Simulation summary

NSeTa (C2/m) by r2SCAN => calculated density 7.426 g cm⁻³, mean nearest-neighbour distance 2.116 angstrom, lattice constant a 13.21 angstrom, cell length b 3.825 angstrom, unit-cell edge length c 9.721 angstrom, β angle of the conventional unit cell 93.95 °
Li8RhO6 (P63cm) by PBE => calculated density 2.883 g cm⁻³, mean nearest-neighbour distance 1.935 angstrom, lattice constant a 5.609 angstrom, unit-cell edge length c 10.76 angstrom, mean bond length between the Rh site and its 4 nearest neighbours 1.977 angstrom
PbGe3Se3Te (P4/mmm) by PBEsol => calculated density 6.649 g cm⁻³, mean nearest-neighbour distance 2.899 angstrom, lattice constant a 5.798 angstrom, unit-cell edge length c 5.867 angstrom, mean bond length between the Pb site and its 6 nearest neighbours 2.910 angstrom
bixbyite In2O3 (Ia-3) by PBEsol => calculated density 7.029 g cm⁻³, mean nearest-neighbour distance 2.143 angstrom, lattice constant a 10.16 angstrom, mean bond length between the In site and its 6 nearest neighbours 2.189 angstrom; vs experiment: density 7.12 g/cm³ (bixbyite, theoretical density from X-ray cell), a = 10.11 Å (cubic)
RbYOSe (Pmm2) by PBEsol => calculated density 3.789 g cm⁻³, mean nearest-neighbour distance 2.464 angstrom, lattice constant a 3.766 angstrom, cell length b 4.619 angstrom, unit-cell edge length c 6.786 angstrom, mean bond length between the Se site and its 2 nearest neighbours 2.717 angstrom
NiCu2 (I4/mmm) by PBE => calculated density 8.909 g cm⁻³, mean nearest-neighbour distance 2.519 angstrom, lattice constant a 2.536 angstrom, unit-cell edge length c 10.77 angstrom, mean bond length between the Ni site and its 12 nearest neighbours 2.525 angstrom
AlCo6Mo (P4/mmm) by PBE => calculated density 8.723 g cm⁻³, mean nearest-neighbour distance 2.510 angstrom, lattice constant a 3.594 angstrom, unit-cell edge length c 7.023 angstrom, mean bond length between the Al site and its 12 nearest neighbours 2.519 angstrom
BaO6SrTi2 (Fm-3m), [110] axis strained uniaxially by +1% by r2SCAN => calculated density 5.552 g cm⁻³, mean nearest-neighbour distance 2.143 angstrom, smallest first-neighbour distance of oxygen 1.973 angstrom, longest O–neighbour distance in the first coordination sphere 1.987 angstrom, average transverse strain -0.223 %
MoN3Nb2 (P-3m1) by PBEsol => calculated density 8.709 g cm⁻³, mean nearest-neighbour distance 2.166 angstrom, lattice constant a 3.088 angstrom, unit-cell edge length c 7.476 angstrom, mean bond length between the Mo site and its 6 nearest neighbours 2.171 angstrom
Fe6MnPt (P4/mmm) by PBEsol => calculated density 10.43 g cm⁻³, mean nearest-neighbour distance 2.449 angstrom, lattice constant a 4.032 angstrom, unit-cell edge length c 5.727 angstrom, mean bond length between the Mn site and its 8 nearest neighbours 2.423 angstrom
4H-SiC (P63mc), started as P63mc (form 1) by LDA => calculated density 3.269 g cm⁻³, mean nearest-neighbour distance 1.875 angstrom, lattice constant a 3.063 angstrom, unit-cell edge length c 10.03 angstrom, shortest Si nearest-neighbor distance 1.874 angstrom; vs experiment: density 3.21 g/cm³ (mixed 4H and 6H, ceramic, sintered with 1.5 wt% C added, about 0.6 wt% O in powder), a = 3.081, c = 10.085 Å (4H)
Hf2InKSe6 (Amm2), at p = 6 GPa by PBEsol => calculated density 6.787 g cm⁻³, mean nearest-neighbour distance 2.614 angstrom, smallest first-neighbour distance of indium 2.657 angstrom, longest In–neighbour distance in the first coordination sphere 2.738 angstrom, volumetric change -14.04 %
SSe3SnZr (Pm) by r2SCAN+D3(BJ) => calculated density 5.190 g cm⁻³, mean nearest-neighbour distance 2.609 angstrom, lattice constant a 6.135 angstrom, cell length b 3.754 angstrom, unit-cell edge length c 6.659 angstrom, β angle of the conventional unit cell 92.43 °
AuGa3 (P63/mmc) by PBEsol => calculated density 9.390 g cm⁻³, mean nearest-neighbour distance 2.784 angstrom, lattice constant a 6.210 angstrom, unit-cell edge length c 4.301 angstrom, mean bond length between the Au site and its 12 nearest neighbours 2.945 angstrom
ordered Si0.5Ge0.5 (Pm) by PBE => calculated density 3.786 g cm⁻³, mean nearest-neighbour distance 2.406 angstrom, lattice constant a 6.867 angstrom, cell length b 3.972 angstrom, unit-cell edge length c 6.867 angstrom, β angle of the conventional unit cell 109.4 °
AlN4Sc2Y (P4mm) by PBE => calculated density 4.554 g cm⁻³, mean nearest-neighbour distance 2.139 angstrom, lattice constant a 3.209 angstrom, unit-cell edge length c 9.272 angstrom, mean bond length between the Al site and its 5 nearest neighbours 2.208 angstrom